Simulation summary

SrCaAg$_{2}$ in #38 by BEEF-vdW -> heat of formation -0.33 eV/atom
LaPdGaAl in #160 by HSE06 (remark: doubtful: it includes the strain energy of another functional's geometry) -> heat of formation -0.85 eV/atom
BaCuZnAs$_{2}$ in #119 by SevenNet-l3i5 (machine-learned potential) -> heat of formation -0.58 eV/atom
LiAl$_{2}$S$_{3}$I in #8 by LDA (remark: doubtful: it includes the strain energy of another functional's geometry) -> heat of formation -1.23 eV/atom
TiNbCN in #119 by SCAN -> heat of formation -1.18 eV/atom
HfZr$_{3}$P$_{4}$ in #221 by PBEsol -> heat of formation -1.41 eV/atom
BaGa$_{2}$SiSe$_{6}$ in #1 by PET-OMat-S (machine-learned potential) -> heat of formation -0.89 eV/atom
Ti3WAl2 in P-3m1 by LDA -> heat of formation -0.35 eV/atom